With HSE06 hybrid DFT, we obtain for a KGdGeS$_{4}$(10$\bar{4}$) slab (space group P2$_{1}$) (outermost layer K (out of K$_{2}$Gd$_{2}$), subsurface S, half a layer of K$_{2}$Gd$_{2}$, Ge, 3 S, S, 3 S, Ge, KGd$_{2}$ (out of K$_{2}$Gd$_{2}$) and Ge, from the bulk band edges) an electron affinity of 1.2 eV.
Calculations on an antimony-on-arsenic antisite defect in chalcopyrite-ordered Ga$_{2}$SbAs (in the growth limit that most favours this defect) with r²SCAN+rVV10 with HSE06 band edges yield a formation energy with Fermi level at valence band top (charge 0) of 0.14 eV.
With r2SCAN meta-GGA, we obtain for a NaMoSbO$_{5}$(110) slab (space group P2$_{1}$/c) (outermost layer O, subsurface O, O, Mo and MoSbO, from the bulk band edges) an ionization energy of 7.9 eV.
With HSE06 hybrid DFT, we obtain for magnesium replacing aluminum in Al$_{4}$C$_{2}$SeS (space group I$\bar{4}$) a transition level above valence band (0/-1) of 0.84 eV and a transition level below conduction band (0/-1) of 1.45 eV.
With r²SCAN with HSE06 band edges, we obtain for Si on B's site in SrB2O4 (space group Pbcn) (in the growth that favours it most) a formation energy with Fermi level in mid gap of 1.32 eV.
Calculations on the (10-10) surface of CoNi7 (space group P-6m2) (ending in 2 Ni over CoNi and, on the other side, ending in 2 Ni over 2 Ni and CoNi) with r2SCAN meta-GGA yield a mean surface energy of 2.20 J/m² and a mean tensile surface stress averaged over directions of 1.6 N/m.
With r2SCAN meta-GGA, we obtain for a Zr$_{5}$AlSn$_{3}$(10$\bar{1}$1) slab (space group P6$_{3}$/mcm) (outermost layer half a layer of Al, subsurface Zr) a tensile surface stress averaged over directions of 1.8 N/m.
With r2SCAN meta-GGA, we obtain for a ZnMoN$_{2}$(10$\bar{1}$1) slab (space group P6$_{3}$mc) (outermost layer N, subsurface Mo) a work function of 4.0 eV.
Calculations on a vacancy in B (space group Pnnm) (Wyckoff position 4g (0.33, 0.98, 0)) with HSE06 hybrid DFT yield a transition level above valence band (+1/0) of 1.07 eV, a transition level below conduction band (+1/0) of 1.14 eV, a transition level above valence band (0/-1) of 1.81 eV and a transition level below conduction band (0/-1) of 0.40 eV.
Calculations on a Mg$_{2}$Pd$_{3}$Cu(10$\bar{1}$0) slab (space group P$\bar{3}$m1) (outermost layer MgPd, subsurface PdCu) with r2SCAN meta-GGA yield a surface energy of 1.5 J/m2.
Calculations on an interstitial hydrogen atom in Ba$_{3}$Si$_{2}$B$_{6}$O$_{16}$ (space group P$\bar{1}$) with r²SCAN with HSE06 band edges yield a transition level above valence band (+1/-1) of 4.07 eV and a transition level below conduction band (+1/-1) of 3.30 eV.
With r²SCAN with HSE06 band edges, we obtain for an oxygen vacancy defect in BaGeTeO$_{6}$ (space group P312) (remark: further charges may be stable) an emission width at 300 K (electron capture at charge +1) of 0.74 eV.
Calculations on a BaSrSeS(21$\bar{3}$4) slab (space group R3m) (outermost layer BaSrSeS, subsurface BaSrSeS, from the bulk band edges) with HSE06 hybrid DFT yield an ionization energy of 5.0 eV.
Calculations on the (01-12) surface of Hf2VFe3 (space group R-3m) (ending in Hf over 2 Fe) with r2SCAN meta-GGA yield a work function of 3.4 eV.
With r²SCAN+U, we obtain for a disordered solid solution of V$_{0.5}$Sn$_{0.5}$O$_{2}$ (space group Pmma) a mean nearest neighbour distances (V–O) of 1.96 Å and a mean nearest neighbour distances (Sn–O) of 2.05 Å.
With HSE06 hybrid DFT, we obtain for Ge vacancy in GeSb2Te4 (space group R3m) (remark: further charges may be stable) a transition level above valence band (0/-1) of 0.00 eV, a transition level below conduction band (0/-1) of 0.40 eV, a transition level above valence band (-1/-2) of 0.00 eV and a transition level below conduction band (-1/-2) of 0.40 eV.